First-principles data

According to r2SCAN+rVV10, octafluorocyclobutane adsorbed on bare TiN(100) (non-dissociative adsorption, θ = 0.86 nm⁻²) (remark: at best metastable, as a reacted form is lower in r2SCAN+rVV10) has a shortest bond from adsorbate F to surface Ti of 2.67 Å and a largest change in C-F bond length on adsorption of 0.010 Å.